crystal & space group & case & method & remark & result \\
\hline
Cu(111) (clean surface) & - & Ge atom (bonded to 3 Cu of the surface) of reacted GeH2 (split into Ge (on Cu) and 2 × H (on Cu)), adsorbed at an areal density of 1.14/nm² & RPBE ΔSCF on r2SCAN+rVV10 geometries & its lab check passed, but had no case like this; a 3p hole stands in for the 3d one; other products may be lower & Ge 3d5/2 binding energy (referenced to the Fermi level, calibrated to one measured line) 28.46 eV \\
gas-phase reaction ZrBr4 + NH3 → ZrBr3(NH2) + HBr & - & - & transition-state theory on ωB97M(2)//PBE0-D3(BJ) & not checked against measurements; the barrier from the reactants' complex may be much higher & log10 of the reaction frequency per molecule (s⁻¹) in 100 Pa of co-reactant at 200 °C -6.0; log10 of the reaction frequency per molecule (s⁻¹) in 100 Pa of co-reactant at 300 °C -4.3; log10 of the reaction frequency per molecule (s⁻¹) in 100 Pa of co-reactant at 400 °C -3.1 \\
Ti:ZrO$_{2}$ in the antipolar Pbca phase, 6.25 cation% Ti & - & in-plane lattice fixed to the polar phase's (001) plane at -3% biaxial strain, most stable orientation of this phase, one Zr$_{30}$Ti$_{2}$O$_{64}$ special quasirandom structure & r2SCAN meta-GGA & not checked against measurements & relative energy with respect to the ferroelectric Pca2_1 film -69.2 meV per formula unit \\
β-gallium oxide & C2/m, monoclinic & carbon–carbon defect pair (C$_{O}$–C$_{O}$), charge-state-specific ground-state geometry & HSE06 hybrid DFT & the supercell may bias an open shell's anisotropy; not checked against measurements & change in defect formation energy at -1.5% volumetric strain under hydrostatic deformation, charge state -1, Fermi level at the VBM 142 meV; change in defect formation energy at +1.5% volumetric strain under hydrostatic deformation, charge state -1, Fermi level at the VBM -139 meV; change in defect formation energy at -2% biaxial strain in the (001) plane for charge state -1, with the Fermi level at the VBM 511 meV; change in defect formation energy at +2% biaxial strain in the (001) plane for charge state -1, with the Fermi level at the VBM -588 meV; strain-induced shift in formation energy for charge state q = -1 with E$_{F}$ at the valence band maximum, uniaxial stress along [100], ε = -1% 99 meV; strain-induced shift in formation energy for charge state q = -1 with E$_{F}$ at the valence band maximum, uniaxial stress along [100], ε = +1% -92 meV \\
bare a-HfO$_{2}$ & - & etch step CH3Cl(g) → CH3 (on 1 O) + Cl (on 1 Hf) (CH3Cl breaking its C-Cl bond), 1.19 nm^2 surface supercell & transition-state theory on RPBE//r2SCAN+rVV10 & not checked against measurements; one patch of a glass that a learned potential made & log10 of the gas-surface reaction rate per open site in s⁻¹ at 1 Torr and 250 °C, gas phase as the initial state -10.8; log10 of the gas-surface reaction rate per open site in s⁻¹ at 1 Torr and 600 °C, gas phase as the initial state -5.7; log10 of the rate coefficient in s⁻¹ for crossing the activation barrier from the adsorbed state, 25 °C -13.3; log10 of the rate coefficient in s⁻¹ for crossing the activation barrier from the adsorbed state, 250 °C -2.3; log10 of the rate coefficient in s⁻¹ for crossing the activation barrier from the adsorbed state, 600 °C 3.6 \\
the gas-phase dissociative ionization e⁻ + BF2Br → BFBr + F⁺ + 2 e⁻ & - & - & PBE0-D3(BJ)//ωB97X-D3(BJ) & not checked against measurements & thermochemical threshold at 0 K 24.42 eV \\
amorphous InGaZnO_x (In/Ga/Zn molar ratio 3/1/1) & - & O atom (neighbours Ga at 1.94 Å (which has 5 O), Zn at 1.99 Å (4 O), Zn at 2.11 Å (5 O), In at 2.13 Å (4 O); 3.24 Å from the defect) at an O vacancy (charge +1; the missing O was bonded to 3 In; nearest metals In at 1.9 Å, In at 2.1 Å, In at 2.7 Å, Zn at 3.2 Å and In at 3.6 Å) & r2SCAN meta-GGA & a learned potential made the glass; this form is never the stable one in HSE06 & s-orbital spin population in the atom's PAW sphere 0.003 electrons; p-orbital spin population in the atom's PAW sphere 0.073 electrons \\
dissociation of SiOC(CH$_{3}$)(CHC(CH$_{3}$)(O))* into acac* and Si* on Mo(110) & - & acac: acetylacetonate & r2SCAN+rVV10//rev-vdW-DF2 & the same calculation in rev-vdW-DF2 missed its lab check; the saddle has no imaginary mode on a rigid slab & forward barrier E$_{a}$,fwd, referenced to the adsorbed reactant 0.02 eV \\
gas-phase dissociative ionization e⁻ + ZnMeBr → ZnBr⁺ + CH3 + 2 e⁻ & - & - & CCSD(T)//ωB97X-D3(BJ) & not checked against measurements & thermochemical threshold at 0 K 11.88 eV \\
aqueous HF etch reaction that breaks the In-O bond of [In(OH)$_{3}$-OSi(OH)$_{3}$]⁻ (In-silicate model cluster) & - & 3 added explicit waters, c(etchant) = 1 mol/L, via initial addition of the new group to the metal & PBE0-D3(BJ)/SMD//B3LYP-D4 & this method missed its lab check; the metal has fewer neighbors than in many solids, so may react far more easily than its film; the metal may hold too few waters; ωB97M-V's barriers on metals are below measured ones; forms with a further bridge, which can be much lower, were left out & ΔG‡ at 25 °C (maximum rise in G from the reactants or any prior minimum) 29.9 kJ/mol; log₁₀(k$_{TST}$/s⁻¹) per bond (25 °C, [etchant] = 1 M) 7.6 \\
low-cristobalite SiO$_{2}$(101) with 4.9 F per nm² & - & ligand transfer F* + Si(CH3)4 → CH3* + SiF(CH3)3, which hands CH3 to a top Si atom (originally bonded to 3 O and 1 F), 1.63 nm^2 surface supercell & r2SCAN+rVV10 & not checked against measurements & E$_{ads}$ before reaction (negative = bound) -0.35 eV; ΔE$_{rxn}$ (separated reactants → separated products) -0.27 eV; ΔE from separated reactants to adsorbed products, prior to desorption -0.63 eV; desorption energy of the product molecule 0.37 eV \\
β-phase ZrF$_{4}$($\bar{1}$11) & - & reaction Zr* + 4 F* + 2 SiCl4(g) → Zr vacancy + ZrF2Cl2(g) + 2 SiFCl3(g) at a top Zr atom (originally bonded to 6 F), 1.80 nm^2 surface supercell & r2SCAN+rVV10 & this method missed its lab check on which materials etch & net reaction energy per atom removed 2.05 eV \\